{"compound": "baddeleyite-type hafnium(IV) oxide", "system": "S_O-S_O pair, charge +1, spin 1/2, on the O site with 3 Hf at a mean 2.08 Å and the O site with 3 Hf at a mean 2.08 Å, about C1 symmetry, nucleus: Hf with 6 O at 2.04 to 2.25 Å and 1 S at 2.55 Å, 5.09 Å from the atom with the most spin", "method": "DD-PBE0 on HSE06 geometries", "remark": "this charge is never the stable one", "N↑ − N↓ in the atom's Voronoi cell [electrons]": 0.067}